Crystal	Symmetry	Method	⟨dNN⟩ (Sn site, 4-fold coordination) [Å]
O7Sc2SiSn	Cm	PBE	1.979
Ge2N4Sn	Pm	PBEsol	2.017